[B3LYP-D4/C-PCM with no outer waters] [Pd(C2H4NO2)2](aq), square planar, singlet, ligand bound by 2 amine N and 2 carboxyl O; ligand, in any protonation state: glycinate: Pd–O(carboxyl) bond length = 2.019 Å, Pd–N(amine) bond length = 2.055 Å